Calculated properties

formula & system & functional & remark & specific resistance of one spin channel alone (spin up) [fΩ m²] & specific resistance of one spin channel alone (spin down) [fΩ m²] \\
\hline
Mn_Ni at the Σ7 (321)[$\bar{1}$11] STGB in CsCl-type NiAl & 1.09 solute atoms/nm² & PBEsol + Landauer transport & the same calculation in r2SCAN missed its lab check on pure metals' clean boundaries; what a magnetic solute adds depends strongly on the functional; may not be converged & 1.41 & 1.77 \\
Mn at the Al site of the Σ3 (112) symmetric tilt grain boundary about [1$\bar{1}$0] in L1₂ Al$_{3}$Sc & 1.22 solute atoms/nm² & LDA + Landauer transport & the same calculation in r2SCAN missed its lab check on pure metals' clean boundaries; what a magnetic solute adds depends strongly on the functional; may not be converged & 3.80 & 3.46 \\